Computed values

We ran harmonic transition-state theory on optB88-vdW//rev-vdW-DF2 on the reaction Ru(cymene)(tmm)* → Ru(cyclo[C(C(CH3)2)CHCHC(CH3)CHCH])(tmm)* + H* on Ru(0001) (cymene: p-cymene, tmm: trimethylenemethane) (remark: the same calculation in rev-vdW-DF2 missed its lab check on barriers; an adsorbate's ring lies on the surface, and has nearly left its metal) and found that its 300 °C reverse rate constant per site at unit coverages, log10(k/s⁻¹) is -15.0.
We ran PBEsol on HSE06 geometries on C on N's site next to C on N's site in h-BN [P63/mmc] (at the measured lattice, charge -1, spin 1/2, about C2v symmetry, nucleus: N with 3 B at 1.43 to 1.46 Å, 2.54 Å from the atom with the most spin, mean of 2 alike) and found that its ¹⁴N isotropic hyperfine coupling constant is -0.21 MHz, its ¹⁴N dipolar HFCC A_dip (A∥ = A_iso + 2A_dip) is 0.94 MHz, its e²Qq/h (¹⁴N) is -0.62 MHz and its N↑ − N↓ in the atom's Voronoi cell is 0.019 electrons.
When an adlayer of Cp on Si/Ti-terminated Ti5Si3(0001) (1.44 nm² cell) is calculated with rev-vdW-DF2 (remark: the program warned about an electronic state), the work function at an adsorbate density of 0.7 nm⁻² is 4.17 eV, the layer-averaged Bader charge of the adsorbates at a surface density of 0.7 nm⁻² is -0.69 e and the work function at an adsorbate density of 1.4 nm⁻² is 3.88 eV.
We ran r2SCAN on an O atom (bonded to 2 In and 2 Zn; 3.06 Å from the defect) at an O vacancy holding one H (charge -1; as H on metal; the missing O was bonded to 2 In and 1 Zn; nearest metals In at 1.4 Å, In at 2.0 Å, Zn at 3.1 Å, Zn at 3.2 Å and In at 3.7 Å) in amorphous ternary oxide containing indium and zinc in a mole ratio of 2 to 1 (remark: such values missed their lab check; a learned potential made the glass; metals trap two of the electrons, and in HSE06 such forms are almost never as stable as charge +1; includes a lasting rearrangement of the glass) and found that its ¹⁷O quadrupolar coupling constant C_Q is -3.03 MHz and its EFG asymmetry parameter η is 0.77.
We ran RPBE//r²SCAN+rVV10 on the ligand transfer F* + TiCl4 → Cl* + TiFCl3, which hands Cl to a top Al atom (originally bonded to 5 F) on amorphous AlF3 (1.39 nm² cell) (remark: r2SCAN+rVV10 missed its lab check on barriers; a lower path may exist; one site of one small amorphous model; the barrier may be largely the molecule's release from another site) and found that its activation barrier relative to the adsorbed state is 0.53 eV, its ΔE_TS (relative to the separated reactants) is 0.62 eV, its reverse activation energy from the adsorbed products is 0.14 eV and its overall barrier including desorption (largest rise from any state to a later one) is 0.62 eV.
When an O atom (bonded to O and Si of the surface) of adsorbed atomic O on non-crystalline SiO2 carrying 4.1 fluorine atoms per nm² of surface (adsorbate coverage of 0.69 per nm²) is calculated with r²SCAN on r²SCAN+rVV10 geometries (remark: one small patch, and a learned potential made the glass; the surface is metastable, as it has a lower form; a bond of the surface opens), the Bader atomic charge q(O) in the electronic ground state is -0.81 e.
We ran r²SCAN with semicore states on an O atom (bonded to 3 In and 1 Ga at 1.89 to 2.49 Å) in amorphous ternary oxide containing indium and gallium in a mole ratio of 2 to 1 (pristine structure from quench run 7) (remark: such values missed their lab check; a learned potential made the glass) and found that its ¹⁷O quadrupolar coupling constant C_Q is -4.18 MHz.
We ran r²SCAN ΔSCF on r²SCAN+rVV10 geometries on a Si atom (bonded to 4 Cl) of intact adsorbed SiCl4 on bare β-Si3N4 (10-10) surface (adsorbate coverage of 0.76 per nm²) (remark: its lab check passed, but had no case like this; at best metastable, as a reacted form is lower; less sure, as electrons probably drifted into a level that the hole pulls down) and found that its binding energy E_b of the silicon 2p3/2 level with respect to the vacuum level of the surface without adsorbates (calibrated to one measured line) is 110.17 eV, its Si 2p3/2 relative binding energy (substrate line set to zero) is 2.78 eV and its final-state contribution to the Si 2p3/2 core-level shift relative to the substrate peak is 0.06 eV.
When the Rh(100) slab with a single Nb-for-Rh substitution at 3.7 Å depth is calculated with rev-vdW-DF2, the height of Nb relative to the top atomic plane of the clean surface is -3.73 Å, the Nb displacement from the ideal lattice site is 0.00 Å, the nearest-neighbor Nb–Rh distance is 2.70 Å, the Bader net atomic charge Q(Nb) is 1.36 e and the maximum relaxation distance of any host atom is 0.08 Å.
We ran HISS on an N vacancy near the interface of Si3N4 on Si(001) (2.1 Å into the amorphous Si3N4 from interface 1) (remark: one site in one model; one charge is only metastable; the same calculation in HSE06 missed its lab check) and found that its E(0/-1) − E_V, with E_V of Si is 1.70 eV.
We ran PBEsol on HSE06 geometries on Fe substituting for Ga adjacent to B substituting for Ga in gallium(III) nitride (charge +1, spin 3, about C1 symmetry, nucleus: Ga with 4 N at 1.93 to 1.95 Å, 3.16 Å from the atom with the most spin) (remark: a state with opposed spins is lower; not HSE06's ground state) and found that its e²qQ/h for ⁶⁹Ga is 9.39 MHz and its N↑ − N↓ in the atom's Voronoi cell is 0.013 electrons.
We ran r2SCAN on the (111) surface of NiGa [Pm-3m] (16.6 Å slab, relaxed in the 1×1 cell, cut between atomic planes 0.83 Å apart, with Ga outermost on one side and Ni on the other, on the side cut with Ga outermost, for the Ga atom 1.51 Å below the outermost atom) and found that its vertical shift from the bulk lattice site (positive towards the vacuum) is 0.16 Å, its in-plane displacement from the bulk position is 0.00 Å, its net Bader charge is 0.32 e and its shortest Ga-Ni interatomic distance is 2.435 Å.
We ran r²SCAN+rVV10 on the band of the O-H stretch of hydrogen-bonded OH bonded to Al and In (one mode per cell) at the reacting site after the step O-AlCl2* + H2O → O-AlCl(OH)* + HCl (earlier: AlCl3 monomer binds at O-H and loses Cl as HCl) on OH-terminated amorphous InGaZnO4 (6.9 OH nm⁻²) (A_cell = 1.2 nm²) (remark: one small patch, and a learned potential made the glass; noisy force constants; the product may have lower forms) and found that its Cartesian interatomic force constant along the bond is 37.7 eV/Å².
When TiF4* + SiH3* → TiF3* + SiH3F* on Si/Ti-terminated C54-phase TiSi2(131), indexed in the a < b < c setting is calculated with RPBE//rev-vdW-DF2, the activation barrier from reactants adsorbed at infinite separation is 1.14 eV.
We ran HSE06 on C on O's site next to F on O's site in monoclinic ZrO2 [P21/c] (charge 0, spin 1/2, on the O site with 4 Zr at a mean 2.21 Å and the O site with 3 Zr at a mean 2.09 Å, about C1 symmetry, nucleus: Zr with 5 O at 2.03 to 2.30 Å, 1 C at 2.20 Å and 1 F at 2.35 Å, 2.2 Å from the atom with the most spin) (remark: this charge is never the stable one) and found that its N↑ − N↓ in the atom's Voronoi cell is 0.033 electrons, its integrated s spin density inside the atomic PAW sphere is 0.005 electrons, its integrated p spin density inside the atomic PAW sphere is 0.003 electrons, its d-orbital spin population in the atom's PAW sphere is 0.018 electrons and its f component of the site's PAW-sphere spin magnetisation is 0.001 electrons.
When Sc diffusion via vacancies in vanadium mononitride [#187] (replacing vanadium, with a vanadium-site vacancy as its partner) is calculated with r2SCAN (remark: a structure wasn't relaxed in its final electronic state), the net Bader charge of the Sc atom in the transition state is 1.70 e, the local magnetic moment on Sc in the transition state is 0.02 μ_B, the transition-state relaxation volume is 6.2 Å³, the minimum Sc-N distance at the transition state is 2.10 Å and the minimum Sc-V distance at the transition state is 2.66 Å.